First-principles data

## InGaZnO4 in the amorphous state, O atom (bonded to 2 In and 1 Zn at 1.87 to 2.05 Å), no defects, quench #5
LAK on r2SCAN geometries results
remark: such values missed their lab check; a learned potential made the glass
¹⁷O C_Q: 4.40 MHz

## α-quartz SiO2 (space group P3221, #154), N_{O}–Al_{Si}, charge 0, C1 symmetry, local vibrational mode: the only one, mainly a stretch of Si-N, in a phonon gap
PBEsol at r2SCAN's lattice results
remark: its lab check passed, but had no case like this; may lie within the host's longitudinal optical band
harmonic frequency: 901 cm⁻¹